Simulation summary

Calculations on Si_{Al} (site 7 of 8) in ScHf3Al12 (P4mm) (1 in 24) with PET-MAD-S 1.6 (machine-learned potential) yield a substitution energy E_sub of 0.17 eV. With DFT-PBEsol, we obtain for Sn_{Sb} (site 1 of 3) in a sheet of BiSb3Se2Te4 (1 in 6) (remark: doubtful) a substitution energy E_sub of 0.03 eV. Calculations on Si substituting for N (next to 3 In and 3 Sc) in Sc2InN3 (P-3m1) (1 in 12) with DFT-PBEsol (remark: doubtful: it includes the strain energy of another functional's geometry) yield a substitution energy E_sub of 5.80 eV. Calculations on Nb substituting for Mo in WMoN2 (Pmc21) (1 in 8) with DFT-PBEsol yield a substitution energy E_sub of -1.22 eV. With PBEsol+D3(BJ), we obtain for Sn_{In} in ZnInAlS4 (R3m) (1 in 4) (remark: doubtful: it includes the strain energy of another functional's geometry) a substitution energy E_sub of 0.78 eV. With DFT-PBEsol, we obtain for Cd substituting for Al in Rh3Al (P63/mmc) (1 in 6) a substitution energy E_sub of 2.21 eV. Calculations on Zn substituting for Cu in NiCuSi (F-43m) (1 in 8) with PET-OMat-S (machine-learned potential) yield a substitution energy E_sub of -0.32 eV. With SevenNet-l3i5 (machine-learned potential), we obtain for Mg substituting for Ag in AgTa2Sb3 (P-4m2) (1 in 4) a substitution energy E_sub of -0.50 eV. Calculations on Cu_{Co} (site 3 of 3) in Co3NiB2 (Cmmm) (1 in 18) with DFT-PBEsol yield a substitution energy E_sub of 0.50 eV. Calculations on Si_{Sb} in half-Heusler ZrCoSb (F-43m) (1 in 8) with DFT-PBEsol yield a substitution energy E_sub of 0.75 eV. Calculations on C substituting for As (site 4 of 4) in Ga5AlAs6 (R3) (1 in 12) with WC (remark: doubtful: it includes the strain energy of another functional's geometry) yield a substitution energy E_sub of 2.37 eV. Calculations on P substituting for S in GeSSe (P3m1) (1 in 9) with PET-MAD-S 1.6+D3(BJ) (machine-learned potential) (remark: doubtful: it relaxed to a cell whose proportions differ from the given one's by over 8%) yield a substitution energy E_sub of 1.75 eV. With DFT (LDA), we obtain for Sn_{Al} (site 2 of 3) in Ga3Al3As5Sb (P3m1) (1 in 12) (remark: doubtful: it includes the strain energy of another functional's geometry) a substitution energy E_sub of 1.42 eV. With SCAN, we obtain for In_{Ge} in ilmenite-type manganese metagermanate (R-3) (1 in 8) (remark: doubtful: it includes the strain energy of another functional's geometry) a substitution energy E_sub of 0.78 eV. Calculations on In_{Zn} (site 5 of 6) in Zn6S5Te (Cm) (1 in 12) with DFT-PBE yield a substitution energy E_sub of 1.32 eV. Calculations on Ge_{N} in cubic hafnium(IV) nitride (I-43d) (1 in 16) with DFT-r2SCAN (remark: doubtful) yield a substitution energy E_sub of 7.65 eV. Calculations on N substituting for O in CsOs2O6 (I41/amd) (1 in 24) with r2SCAN+D3(BJ) yield a substitution energy E_sub of 2.21 eV. Calculations on As substituting for S in demicheleite-(Cl) (BiSCl) (Pnma) (1 in 8) with PBE+D3 (remark: doubtful: it includes the strain energy of another functional's geometry) yield a substitution energy E_sub of 1.96 eV. Calculations on Ti_{Nb} in aluminum niobate (Cmmm) (under +2% of biaxial strain in the (001) plane ({001} on the underlying tetragonal axes), 1 in 4) with DFT-PBE yield a substitution energy E_sub of 0.81 eV. With DFT-PBEsol, we obtain for O_{N} (next to 1 Ga and 5 Sc) in Sc3InGa2N6 (Cm) (1 in 12) a substitution energy E_sub of -2.28 eV. Calculations on Zr_{Bi} in Na3BiO4 (P2/c) (1 in 4) with r2SCAN+rVV10 (remark: doubtful: it includes the strain energy of another functional's geometry) yield a substitution energy E_sub of -6.07 eV. With DFT-PBEsol, we obtain for Ga_{Si} in C11b tungsten disilicide (1 in 18) a substitution energy E_sub of 0.64 eV. With DFT-PBE, we obtain for Al_{Ge} in a sheet of GeGaSbTe4 (1 in 4) (remark: doubtful: it includes the strain energy of another functional's geometry) a substitution energy E_sub of -0.74 eV. Calculations on Bi_{S} in Hf2SSe3 (P-3m1) (1 in 6) with PBE+D3(BJ) (remark: doubtful) yield a substitution energy E_sub of 3.34 eV. With DFT-PBEsol, we obtain for Sn_{Ni} in Ni2TlS2 (I4/mmm) (1 in 10) a substitution energy E_sub of 1.48 eV. With DFT-PBEsol, we obtain for S_{I} (3-fold site) in Cr5P4I4 (P3m1) (1 in 8) a substitution energy E_sub of -0.36 eV. With PET-MAD-S 1.6 (machine-learned potential), we obtain for W substituting for Zr (site 1 of 2) in HfZr2TiSi4 (Pm) (1 in 8) a substitution energy E_sub of 2.06 eV. Calculations on Ga substituting for Si in Co3NiSi8 (Pm-3m) (1 in 16) with DFT (LDA) (remark: doubtful: it includes the strain energy of another functional's geometry) yield a substitution energy E_sub of 0.60 eV. Calculations on Al_{Si} (site 1 of 2) in WMoSi2C4 (P3m1) (1 in 8) with DFT-r2SCAN yield a substitution energy E_sub of 0.57 eV. With DFT-PBE, we obtain for P_{Se} (site 1 of 2) in Mg2SSe (P3m1) (1 in 8) a substitution energy E_sub of 2.84 eV. With DFT (LDA), we obtain for C substituting for N (site 2 of 4) in Mg2GeSiN4 (Pc) (1 in 16) (remark: doubtful: it includes the strain energy of another functional's geometry) a substitution energy E_sub of 4.44 eV. Calculations on Bi substituting for S (site 2 of 5) in Sn3S5Se (P3m1) (1 in 20) with PET-OMat-S (machine-learned potential) (remark: doubtful: it includes the strain energy of another functional's geometry) yield a substitution energy E_sub of 1.70 eV.